DFT results

r2SCAN-D4//ωB97X-D3(BJ) gives the gas-phase dissociative ionization e⁻ + BCl(OtBu) → BCl⁺ + OtBu + 2 e⁻ (remark: not checked against measurements) a thermodynamic threshold energy at 0 K of 13.98 eV.
ωB97M-V//ωB97X-D3(BJ) gives the CF3OCH2⁺ + H + 2e⁻ channel in electron ionization of gaseous CF3OCH3 (parent molecule: methyl trifluoromethyl ether) a thermodynamic threshold energy at 0 K of 12.30 eV.
ωB97M-V//ωB97X-D3(BJ) gives the gas-phase dissociative electron attachment e⁻ + C2F5CH=CH2 → C2F5⁻ + C2H3 (parent molecule: 3,3,4,4,4-pentafluoro-1-butene) (remark: not checked against measurements) a thermodynamic threshold energy at 0 K of 2.63 eV.
PBE0-D3(BJ)//ωB97X-D3(BJ) predicts that the gas-phase dissociative electron attachment e⁻ + IrH(chd) → Ir(chd)⁻ + H (chd: 1,3-cyclohexadiene) (remark: not checked against measurements) has a thermodynamic threshold energy at 0 K of 3.02 eV.
B2GP-PLYP-D3(BJ)//ωB97X-D3(BJ) predicts that the gas-phase dissociative electron attachment e⁻ + AlMe2(vinyl) → AlMe(vinyl)⁻ + CH3 (remark: not checked against measurements) has a thermodynamic threshold energy at 0 K of 2.54 eV.
r2SCAN-D4//ωB97X-D3(BJ) gives the dissociative attachment process e + COI2 → O + CI2⁻ in the gas phase (remark: not checked against measurements) a thermodynamic threshold energy at 0 K of 5.10 eV.
r2SCAN-D4//ωB97X-D3(BJ) gives the MoOS⁺ + O + 2e⁻ channel in electron ionization of gaseous MoO2S (remark: not checked against measurements) a thermodynamic threshold energy at 0 K of 14.36 eV.
r2SCAN-D4//ωB97X-D3(BJ) gives the gas-phase dissociative electron attachment e⁻ + Co(MeCp)(CO) → Co(CO)⁻ + MeCp (remark: not checked against measurements) a thermodynamic threshold energy at 0 K of 2.79 eV.